First-principles data

DEVSIM, from AMSET on r2SCAN's bands predicts that Zn3Ga6Ge2SiAs3P9 (space group Cm) (carriers: holes, level: amset, length: 16, thickness: 5, oxide: 1, gates: 2, supply: 0.7, off: -8) has an on-current of the p-type transistor of 990 μA/μm.